First-principles data

Cs₂ThBr₆ (Fm3̄m) by BEEF-vdW => cell volume per atom 43.9 A^3/atom
CuGa2Te4 (I-42m), neutral Cu vacancy, 35-atom cell by PBEsol => DOS within ~0.4 eV of E_F 0.375 states/eV per atom
VWSn (I4/mmm), (110)-oriented surface, 4.5 Å film by WC => magnetic moment 0.29 μ_B/atom
Fe₃RuP₄ (C2) by PBEsol => crystal density 6.925 g/cm³, mean nearest-neighbor separation 2.255 Å, lattice constant a 5.691 Å, lattice parameter b 6.419 Å, unit cell dimension c 5.693 Å, β (conventional cell) 115.2 degrees
Ca₂NbPt₃Ge₄ (P4̄m2), neutral Hᵢ, 30-atom cell by PBEsol => DOS within ~0.4 eV of E_F 0.460 states/eV per atom
Pb₃Se₂Te (P3̄m1), (112̄0)-oriented surface, 8.8 Å film by vdW-DF2 => computed band gap 0.94 eV
SnSi₃C₂Ge₂ (Pm) by LDA => DOS within ~0.4 eV of E_F 0.080 states/eV per atom
beta-Sn by r2SCAN => lattice constant a 5.850 Å, unit cell dimension c 3.227 Å, crystal density 7.139 g/cm³, mean nearest-neighbor separation 3.034 Å, average distance from Sn to its 6 nearest neighbors 3.099 Å [lab value: a = 5.83, c = 3.18 Å (bct, 293 K), density 7.29 g/cm³ (β (white, body-centred tetragonal))]
MnPdAl2 (P4/mmm), neutral Al-on-Mn antisite, 32-atom cell, from the pure elements by r2SCAN => E_f 0.62 eV
Cr₄Ni (Fmmm), (010)-oriented surface, 7.7 Å film by LDA (remark: doubtful: it includes the strain energy of another functional's geometry) => surface energy 3.51 J/m2
VSn3S8 (R-3m), neutral Cu interstitial, 24-atom cell, from the pure elements by AM05 (remark: doubtful: it includes the strain energy of another functional's geometry) => E_f -1.10 eV
LaO (I4̄3m), (110)-oriented surface, 10.5 Å film by PBEsol => surface energy 0.74 J/m2
CaLaCuGa, (110) film, about 10 Å thick, with Ba for the outermost Ca by vdW-DF => vacuum work function 1.23 eV
D03-ordered Fe₃Al, Cr_Al, 1 in 8 by r2SCAN (remark: doubtful) => substitution energy E_sub 0.95 eV
Sc₂AsTe (R3̄m) by PBEsol => ΔE_f -1.37 eV/atom
Hf3CoGe2 (Pnma), (100) surface, 15.8 Å film by PBEsol => DOS within ~0.2 eV of E_F 0.699 states/eV per atom
LaZnAsN (R3m), (112̄0)-oriented surface, 4.0 Å film by PET-OMat-S (machine-learned potential) => surface energy 0.66 J/m2
BaLaTe₂ (R3̄m), (101̄0)-oriented surface, 8.0 Å film by r2SCAN => vacuum work function 3.00 eV
Ga₂Al₂PAs₃ (Amm2), Cd_Al (next to 2 As and 2 P), 1 in 8 by SevenNet-l3i5 (machine-learned potential) => substitution energy E_sub 0.96 eV
PbSnO3 (C2/m), (110) surface, 12.7 Å film by vdW-DF2 (remark: doubtful: it includes the strain energy of another functional's geometry) => surface energy 0.55 J/m2
Cd₂STe (R3m), neutral Cuᵢ, 48-atom cell, from the pure elements by r2SCAN => E_f 1.73 eV
Mg2VO4 (Fd-3m) by LDA => DOS within ~0.4 eV of E_F 0.363 states/eV per atom, spin polarization near the Fermi level 99.56 %, largest local magnetic moment (spin contribution) 1.038 Bohr magnetons
Ca2OCl2 (P-3m1) by GAM => effective mass of electrons 0.95 m0
TiNbCAs (P-3m1), (11-20) surface, 4.9 Å film by r2SCAN => surface energy 2.28 J/m2
CsCdZn₃As₃ (Pmm2), neutral V_As (next to 2 Cd and 2 Zn), 32-atom cell by LDA (remark: doubtful) => net spin magnetization integrated over the cell 0.000 Bohr magnetons, largest local magnetic moment (spin contribution) 0.000 Bohr magnetons
Ti₆CrGa₅ (Immm) by SevenNet-0 (machine-learned potential) => lowest optical phonon frequency at Γ (imaginary shown as negative) 29.67 cm-1
LaIrCoO₆ (P312), (112̄0)-oriented surface, 5.0 Å film by HSE06 => magnetic moment 0.33 μ_B/atom
rhombohedral LaNiO₃ by r2SCAN+rVV10 => DOS within ~0.4 eV of E_F 0.274 states/eV per atom
In₄SnTe₅ (I4/mmm), (100)-oriented surface, 6.6 Å film by PBEsol => DOS within ~0.2 eV of E_F 0.520 states/eV per atom
NaCl-type GaTe, B_Te, 1 in 16 by PBEsol => DOS within ~0.4 eV of E_F 0.353 states/eV per atom
Zn4SeTe2S (Cm) by LDA => directionally averaged hole effective mass (harmonic mean) 0.278 m0
SrHfO₃ (Cmcm) by DSH => computed widest DOS gap near the Fermi level E_F 6.807 eV, computed E_LUMO − E_HOMO 6.807 eV [lab value: SrHfO3 (cubic perovskite, Pm-3m): band gap 6.1 eV]